DFT results

r2SCAN+U gives CsNpV2O8 (#12) a μ0M of 0.096 T. r2SCAN+U predicts that Lu2Co(SO4)2(TeO3)2 (P-1) has a μ0M of 0.12 T. r2SCAN predicts that ScZrInAl (#99) has a μ0M of 0.074 T and a spin polarisation at the Fermi level of 29 %. r2SCAN gives LaScMgZn (#99) a μ0M of 0.033 T and a spin polarisation at the Fermi level of -31 %. r2SCAN+U predicts that ZnCo3F8 (C222) has a μ0M of 0.22 T. r2SCAN predicts that Y4ZnSb (#216) has a μ0M of 0.086 T and a spin polarisation at the Fermi level of 12 %. r2SCAN predicts that Co6BP (#5) has a μ0M of 1.21 T and a spin polarisation at the Fermi level of -47 %. r2SCAN predicts that Eu3AuO6 (#2) has a μ0M of 1.47 T. r2SCAN predicts that huntite-type YbAl3(BO3)4 has a μ0M of 0.065 T. r2SCAN+rVV10 gives InGa2NpCl6 (#146) a μ0M of 0.16 T. r2SCAN gives EuThF6 (#67) a μ0M of 0.62 T. r2SCAN gives Fe4Co3 (#8) a μ0M of 2.43 T and a spin polarisation at the Fermi level of -37 %.